When Nb substituting for V in ScV2B6 (space group P6/mmm) (1 in 12) is calculated with PBEsol, the substitutional energy is -0.15 eV.

When the (010) face of Ni₇Zn₃ intermetallic (space group C2/m, monoclinic) (3.6 Å thick layer) is calculated with HISS (remark: doubtful: it includes the strain energy of another functional's geometry), the surface energy σ is 1.25 J m⁻².

We ran LDA on the (101̄0) face of MgIn₂ intermetallic (space group P6̄2m, hexagonal) (19.4 Å thick layer) and found that its electronic DOS in a window of about ±0.2 eV centered on the Fermi energy is 0.506 states/eV per atom.

We ran PBEsol on VWMoRu intermetallic (space group F4̄3m, cubic) and found that its formation enthalpy is -0.06 eV per atom.

We ran r²SCAN+rVV10 on the cesium palladium cobalt sulfide Cs₂Pd₂CoS₄ (space group Fmmm, orthorhombic) and found that its maximum site-projected spin moment is 1.093 μ_B.

When Ni₄InSn₆ intermetallic (space group I4̄2m, tetragonal) is calculated with LDA, the electronic DOS in a window of about ±0.4 eV centered on the Fermi energy is 0.535 states/eV per atom.

When MgPt₂Al intermetallic (space group I4/mmm, tetragonal) is calculated with HSE06, the theoretical VBM–CBM gap is 0.00 eV.

We ran PBEsol on the (100) face of barium nickel tin antimonide BaNi₂SnSb (space group P4/nmm, tetragonal) (9.0 Å thick layer) and found that its surface energy σ is 0.86 J m⁻².